CuZn3 (P6_3/mmc, No. 194); DFT-PBEsol; resistivity at 300 K 3.6 μΩ cm